Compound  Symmetry  System  Functional  Remark  Result
Ca3FeN3  Cmcm  (010) surface, 9.9 Å film  HSE06 hybrid DFT  doubtful: it includes the strain energy of another functional's geometry  surface energy 0.69 J/m²
Sc6CoTe2  #189  Te(Sc)⁰ (13-fold site), 27-atom cell  HSE06 hybrid DFT  -  density of states within about 0.4 eV of the Fermi level 0.649 states/eV per atom
YPtNi (10-10) surface  #189  5.9 Å film  DFT (PBEsol)  -  work function 3.51 eV
YSc2PtGa3Ge2 (010) surface  #38  17.8 Å film  DFT (PBEsol)  -  surface energy 1.05 J/m²